DFT results

## the reaction EtCpH* → (EtCp)* + H* on Al/Ru-terminated RuAl(110), EtCpH: 1-ethylcyclopentadiene
rev-vdW-DF2 results
remark: this method missed its lab check
activation barrier from the adsorbed reactant: 0.46 eV
energy of the transition state relative to the gas-phase reactant: -1.72 eV

## HfF4(100), ligand transfer F* + SiCl3(CH3) → Cl* + SiFCl2(CH3), which hands Cl to a top Hf atom (originally bonded to 6 F), 1.52 nm² cell
r2SCAN+rVV10 results
zero-point correction to the activation barrier (from the adsorbed state): 0.00 eV
zero-point correction to the transition-state energy (relative to the separated reactants): 0.03 eV
zero-point correction to the adsorption energy before reaction: 0.03 eV
zero-point correction to the reaction energy (from the separated reactants to the separated products): 0.01 eV

## GaAl7N8 (Cm), K on Al's site, an ordered alloy, on the 2a site with 4 N neighbours at a mean 1.90 Å, with the pure elements as reservoirs
rev-vdW-DF2 with HSE06 band edges results
remark: a lower state may be missing; not converged with the cell's size; not checked against measurements
formation energy with Fermi level in mid gap: 7.98 eV
most stable charge with Fermi level in mid gap: -2 e

## a-HfO2 on a-Al2O3, O atom (bonded to 4 Hf at 2.11 to 2.59 Å; 4.5 Å from the defect's centre; 3.4 Å into the amorphous HfO2 from the other interface) at an O vacancy (charge +1; spin moment 1 μB; 4.1 Å into the amorphous HfO2 from the interface) in a stack
HSE06 ΔSCF results
remark: atoms' shifts narrowly missed their lab check; one small model of the interface; the mean of any spin-split line; includes a wider rearrangement of the stack
core-level O 1s binding-energy shift (relative to the mean line inside the amorphous HfO2 without the defect): -0.09 eV

## Na2Si2O5 in non-crystalline form, one H2O molecule, at one cell's bottleneck, in a ring of 1 Na, 6 Si and 7 O atoms, centred 1.18 Å from the nearest atom of the undisturbed glass, closest contact H to O 1.43 Å
r2SCAN on r2SCAN+rVV10 geometries results
remark: not checked against measurements; a learned potential made the glass; bonds of the glass change; for the intact gas, which may also react with the glass; one of the path's saddles is unconfirmed, so the barrier may be too low; a lower path may be missing
barrier to permeation (highest point of the easiest path through the glass, relative to the free gas): 0.34 eV
barrier to diffusion (highest point of the easiest path through the glass, relative to the lowest site): 1.54 eV

## amorphous InGaZnO_x (In/Ga/Zn molar ratio 3/2/1), Zn atom (bonded to 4 O; 2.64 Å from the defect) at interstitial H (charge -1; as a hydroxyl; nearest metals Ga at 2.5 Å, In at 2.6 Å, Zn at 2.6 Å, Zn at 3.0 Å and In at 3.1 Å)
LAK on r2SCAN geometries results
remark: such values missed their lab check; a learned potential made the glass; it may ionize in a larger cell; metals trap two of the electrons, and in HSE06 such forms are almost never as stable as charge +1; includes a lasting rearrangement of the glass
quadrupole coupling C_Q of ⁶⁷Zn: 27.5 MHz

## wurtzite GaN (P63mc), As on N's site next to Ca on Ga's site, charge +3, atom: Ca with 6 N at 2.21 to 2.49 Å, 4 Ga at 2.47 to 2.82 Å and 1 As at 2.62 Å, part of the defect
r2SCAN ΔSCF results
remark: such values missed their lab check, which had only other elements
core-level Ca 2p binding-energy shift (relative to Ca on Ga's site at charge -1): 1.78 eV
initial-state part of the Ca 2p shift (relative to Ca on Ga's site at charge -1): 2.10 eV
final-state (screening) part of the Ca 2p shift (relative to Ca on Ga's site at charge -1): -0.32 eV

## amorphous oxide of Ga and Zn in the atomic ratio 5:1, O atom (bonded to 2 Ga; 3.81 Å from the defect) at an O vacancy (charge +2; the missing O was bonded to 3 Ga; nearest metals Ga at 1.6 Å, Ga at 2.2 Å, Ga at 2.6 Å, Ga at 3.3 Å and Ga at 3.4 Å)
HSE06 on r2SCAN geometries results
remark: such values missed their lab check; a learned potential made the glass; includes a lasting rearrangement of the glass
quadrupole coupling C_Q of ¹⁷O: 5.15 MHz

## W_1 on clean AlN(10-10)
transition-state theory on PBEsol with r2SCAN+rVV10's prefactor results
remark: the same calculation in r2SCAN+rVV10 missed its lab check on barriers; assumes that the spin changes freely along the path
rate per path of hopping in the second easiest direction (25 °C): 5.2e-34 s⁻¹
rate per path of hopping in the second easiest direction (100 °C): 1.2e-24 s⁻¹
rate per path of hopping in the second easiest direction (250 °C): 5.9e-14 s⁻¹
rate per path of hopping in the second easiest direction (400 °C): 5e-08 s⁻¹

## HI* → H* + I* on CH2CHCHCH2-precovered Mo(110) (1.8 CH2CHCHCH2/nm²), A = 1.12 nm²
RPBE//rev-vdW-DF2 results
remark: not checked against measurements; the layer has a lower arrangement that the search missed
reaction energy (each species adsorbed separately): -2.52 eV

## Ru (P6_3/mmc, hexagonal), complex of an interstitial N atom and a substitutional P_Ru defect, supercell: 96 sites, separation: 1.67 Å, shared host neighbors: none, Ru neighbors of N: 3
PBEsol on rescaled r2SCAN geometries results
remark: not checked against measurements; the interaction reaches far, so further shells and periodic images may matter
binding energy (positive if they attract): 1.026 eV

## an O vacancy in amorphous Ga2O3, mean over sites
r2SCAN results
remark: a learned potential made the glass; not checked against measurements; the RPA puts such levels lower in energy
transition level below conduction band (+2/0): 0.25 eV
transition level below conduction band (+2/0, after any downhill hop at each charge): 0.08 eV

## clean CoSi2(111) surface with Si–Co–Si trilayer termination, Si atom (in I2Si; bonded to 2 I, and to Co and Si of the surface) of reacted SiI4 (split into I2Si (on Co and Si) and 2 × I (on Co and Si)), 0.91 nm⁻² coverage
RPBE ΔSCF on r2SCAN+rVV10 geometries results
remark: not checked against measurements; other products may be lower
core-level Si 2p3/2 binding-energy shift (relative to Si bonded to 4 I in gaseous SiI4, after adding the adsorbate-free surface's work function): -3.32 eV

## elementary step Hf(CH3)* → CH3* + Hf* on an Si-terminated HfSi(210) slab (lattice setting b < c < a)
RPBE//rev-vdW-DF2 results
remark: this method puts whole depositions too far uphill
reaction energy (each species adsorbed separately): 1.20 eV

## CH3C(CH3)O* + O* → CH3C(CH2)O* + OH* step on the (110) surface of W
r2SCAN+rVV10//rev-vdW-DF2 results
remark: not checked against measurements
reaction energy (each species adsorbed separately): 0.53 eV

## Mo3Al (Pm-3n, cubic), interstitial C atom (C_i), energetically preferred site, C with 4 Mo and 2 Al neighbors
r2SCAN results
vibrational energy ħω of C in the fixed host (lowest of three modes): 38 meV
vibrational energy ħω of C in the fixed host (middle of three modes): 41 meV
vibrational energy ħω of C in the fixed host (highest of three modes): 125 meV